DFT results

We ran B3LYP-D4/C-PCM on the aqueous cleavage of the Si-Si bond of Si(OH)3-SiH2CH3 (a cluster model of carbon-doped silicon) by F⁻ (1 M etchant, 3 more waters treated explicitly, associative channel) (remark: this method missed its lab check) and found that its Gibbs energy change at 25 °C on going from the structure at the foot of the ωB97M-V barrier to the one at its top is 101.9 kJ mol⁻¹. We ran HISS on a vacancy on the Si site near the interface of the HfO2/SiO2 layers on Si(110) (2.7 Å into the Si from interface 4, the lower (110) face of Si against SiO2, at a site bonded to 4 Si) (remark: one site in one model; a nearby site is lower; a lower state of another sort isn't counted; the same calculation in HSE06 missed its lab check) and found that its 0/-1 CTL with respect to the VBM of Si is 0.93 eV.